Crystal; Symmetry; System; Functional; Remark; Result
ordered CuAlTe0.5Se0.5S; #1; -; HSE06; -; calculated electronic band gap 2.33 eV
TaFeO4; #12; -; r2SCAN; -; mean Fe–neighbor distance (6 nearest neighbors) 2.036 Å
ZnCuPd3; #63; -; HSE06; -; calculated electronic band gap 0.00 eV
Bi2Ba5O2; #12; -; r2SCAN; -; mean atomic volume 35.1 Å3/atom
La4B2N5; #12; neutral N self-interstitial, supercell size: 33 atoms; optB88-vdW; -; electronic DOS in a window of about ±0.4 eV centered on the Fermi energy 0.119 states/eV per atom
(10-10) Ni2Mo surface; #191; 10.5 Å thick film; HSE06; -; electronic DOS in a window of about ±0.2 eV centered on the Fermi energy 0.832 states/eV per atom
Bi2SrLi4; #166; -; PBEsol; -; mean atomic volume 23.8 Å3/atom
ordered Mg0.125Cd0.5Zn0.375S; #156; In incorporated on the Zn sublattice (site 3 of 3), doped with 16.7% indium; DD-r²SCANH; -; "calculated largest spacing between adjacent energy levels near the Fermi level 0.761 eV; calculated E_LUMO − E_HOMO 0.000 eV"
AlAg5; -; thin film exposing the (10-10) face, film thickness ca. 9 Å, Miller–Bravais indices {11-20} in the underlying hexagonal lattice; vdW-DF-C09; doubtful; electronic DOS in a window of about ±0.2 eV centered on the Fermi energy 0.382 states/eV per atom
Zn4PdHf; #191; Cd incorporated on the Zn sublattice, 1 in every 24 substituted; r2SCAN; -; "cell parameter a 4.301 Å; cell parameter along the c axis 5.750 Å; average distance from the impurity site to the 11 nearest atoms 2.851 Å; per-atom volume change ΔV/V0 1.263 %"
BaSrAg2Sb2; P-3m1; neutral Sb vacancy, 24-atom cell, from the pure elements; MS0; doubtful: it includes the strain energy of another functional's geometry; defect formation energy 3.17 eV
Bi4Pb7Se13; #2; neutral interstitial Cu, 48-atom supercell, referenced to the pure elements; AM05; doubtful: it includes the strain energy of another functional's geometry; defect formation energy 1.21 eV
CuCdAlS3; Cm; -; BEEF-vdW; doubtful: it includes the strain energy of another functional's geometry; ΔHf -0.79 eV atom⁻¹
ordered PbZr0.5Ti0.5O3; #160; Au incorporated on the Pb sublattice (site 2 of 2), 1 in every 8 substituted; optB86b-vdW; -; "calculated largest spacing between adjacent energy levels near the Fermi level 1.667 eV; calculated E_LUMO − E_HOMO 0.286 eV"
Ti5Se4; #87; Pb incorporated on the Ti sublattice (7-fold site), 1 in every 15 substituted; PBEsol; -; electronic DOS in a window of about ±0.4 eV centered on the Fermi energy 0.693 states/eV per atom
GaCd2LiS4; #121; Bi incorporated on the Cd sublattice, 1 in every 8 substituted; LDA; doubtful: the moment doesn't fit the electron count, so bands are partly filled on this k-mesh; "calculated largest spacing between adjacent energy levels near the Fermi level 1.583 eV; calculated E_LUMO − E_HOMO 0.000 eV"
AuKBr6; #2; Cs incorporated on the K sublattice, 1 in every 4 substituted; MS-B86bl; doubtful: it includes the strain energy of another functional's geometry; ΔE_sub -0.27 eV
(11-20) NiLaGe surface; #194; 4.1 Å thick film; LDA; -; work function 3.81 eV
ordered V8Al0.5In0.5; #12; -; r2SCAN; -; mean atomic volume 13.9 Å3/atom
(110) ZnCuAs surface; #216; 10.1 Å thick film; MS-PBEl; -; work function 4.66 eV
AuRhFe2; -; thin film exposing the (100) face, approximately 8 Å in thickness, {110}-oriented in the parent tetragonal frame, zinc in place of the outermost gold; PBEsol; -; magnetization M 1.64 μ_B/atom
W3Nb2TaC3; #156; neutral Nb-on-Ta antisite defect, supercell size: 36 atoms; r²SCAN+SOC; -; electronic DOS in a window of about ±0.4 eV centered on the Fermi energy 0.352 states/eV per atom
MoV2Te6; #12; -; LDA; -; electronic DOS in a window of about ±0.2 eV centered on the Fermi energy 0.441 states/eV per atom
CoAgF4; #65; -; PBEsol; "not the ground state; doubtful: the moment doesn't fit the electron count, so bands are partly filled on this k-mesh"; maximum spin magnetic moment on a single atom 2.880 Bohr magnetons